First-principles data

Q: What does PBEsol give for tetragonal Ac2HfN2O2 (space group I4/mmm) (remark: without LO-TO splitting)?
A: The highest Γ-point phonon frequency is 614 cm⁻¹.